Within HSE06 with r2SCAN's spin-orbit shift, MoSeTe/InSe bilayer is found to have a computed bandgap of the bottom layer of 2.39 eV and a computed bandgap of the top layer of 1.59 eV. GeI2/In2Se3-oct bilayer was studied in HSE06 with r2SCAN's spin-orbit shift, where its computed bandgap of the bottom layer equals 1.50 eV and its computed bandgap of the top layer equals 2.66 eV. WSe2 on SnS was studied in HSE06 with r2SCAN's spin-orbit shift, where its computed bandgap of the bottom layer equals 2.13 eV and its computed bandgap of the top layer equals 1.72 eV. Within HSE06 with r2SCAN's spin-orbit shift, MoTe2/InSe bilayer is found to have a computed bandgap of the bottom layer of 2.39 eV and a computed bandgap of the top layer of 1.37 eV. BiTeCl/BiClTe bilayer was studied in HSE06 with r2SCAN's spin-orbit shift, where its computed bandgap of the bottom layer equals 1.54 eV and its computed bandgap of the top layer equals 1.54 eV. Within HSE06 with r2SCAN's spin-orbit shift, ZrSeS/PtSeS bilayer is found to have a computed bandgap of the bottom layer of 2.11 eV and a computed bandgap of the top layer of 1.38 eV. MoSe2/ZrSeS bilayer was studied in HSE06 with r2SCAN's spin-orbit shift, where its computed bandgap of the bottom layer equals 1.38 eV and its computed bandgap of the top layer equals 1.79 eV. WSi2N4/GaGeTe bilayer was studied in HSE06 with r2SCAN's spin-orbit shift, where its computed bandgap of the bottom layer equals 1.58 eV and its computed bandgap of the top layer equals 2.73 eV. Within HSE06 with r2SCAN's spin-orbit shift, W0.25Mo0.75S2/PtSe2 bilayer is found to have a computed bandgap of the bottom layer of 1.74 eV and a computed bandgap of the top layer of 2.06 eV. MoSeTe/ZrSSe bilayer was studied in HSE06 with r2SCAN's spin-orbit shift (remark: unreliable, as it has next to no gap), where its computed bandgap of the bottom layer equals 1.38 eV and its computed bandgap of the top layer equals 1.59 eV. Within HSE06 with r2SCAN's spin-orbit shift, BN/SiH bilayer is found to have a computed bandgap of the bottom layer of 2.91 eV and a computed bandgap of the top layer of 5.65 eV. GeH/HfSSe bilayer was studied in HSE06 with r2SCAN's spin-orbit shift (remark: unreliable, as it has next to no gap), where its computed bandgap of the bottom layer equals 1.41 eV and its computed bandgap of the top layer equals 1.95 eV. Within HSE06 with r2SCAN's spin-orbit shift, PdS2/WTeSe bilayer is found to have a computed bandgap of the bottom layer of 1.49 eV and a computed bandgap of the top layer of 2.21 eV. Within HSE06 with r2SCAN's spin-orbit shift, Sb2Te2Se/WSe2 bilayer is found to have a computed bandgap of the bottom layer of 1.72 eV and a computed bandgap of the top layer of 0.762 eV. MoSe2 on GaGeTe was studied in HSE06 with r2SCAN's spin-orbit shift, where its computed bandgap of the bottom layer equals 1.58 eV and its computed bandgap of the top layer equals 1.79 eV. Within HSE06 with r2SCAN's spin-orbit shift, MgBr2/PdS2 bilayer is found to have a computed bandgap of the bottom layer of 2.21 eV and a computed bandgap of the top layer of 5.90 eV. Within HSE06 with r2SCAN's spin-orbit shift, WTeS on WTe2 is found to have a computed bandgap of the bottom layer of 1.14 eV and a computed bandgap of the top layer of 1.65 eV. PtO2/WSe2 bilayer was studied in HSE06 with r2SCAN's spin-orbit shift, where its computed bandgap of the bottom layer equals 1.72 eV and its computed bandgap of the top layer equals 3.43 eV. WSTe/MoTeS bilayer was studied in HSE06 with r2SCAN's spin-orbit shift (remark: unreliable, as it has next to no gap), where its computed bandgap of the bottom layer equals 1.49 eV and its computed bandgap of the top layer equals 1.65 eV. Within HSE06 with r2SCAN's spin-orbit shift, Bi2Te2Se/HfNBr bilayer is found to have a computed bandgap of the bottom layer of 2.97 eV. WTeS on Mo0.75W0.25Se2 was studied in HSE06 with r2SCAN's spin-orbit shift, where its computed bandgap of the bottom layer equals 1.78 eV and its computed bandgap of the top layer equals 1.65 eV. Within HSE06 with r2SCAN's spin-orbit shift, PtS2 on MoTeS is found to have a computed bandgap of the bottom layer of 1.49 eV and a computed bandgap of the top layer of 2.62 eV. HfS2 on MoTeSe was studied in HSE06 with r2SCAN's spin-orbit shift, where its computed bandgap of the bottom layer equals 1.59 eV and its computed bandgap of the top layer equals 2.01 eV. Within HSE06 with r2SCAN's spin-orbit shift, GaGeTe/BiOBr bilayer is found to have a computed bandgap of the bottom layer of 3.08 eV and a computed bandgap of the top layer of 1.58 eV.